Calculated properties

Compound, System, Method, Remark, net growth per cycle (GPC) of Pt at 400 °C [atoms/nm²]
"thermal ALD of Pt on Pt(111) from Pt(acac)2, then HCOOH", "doses: 10 Pa for 2 s then 100 Pa for 10 s, with 5 s purges, acac: acetylacetonate", a mean-field microkinetic model on r2SCAN+rVV10//rev-vdW-DF2 (worse than guessing on published processes), "this model missed its lab check; the model has no sink for the precursor's carbon, so any that stays limits growth; self-limited growth", 1.5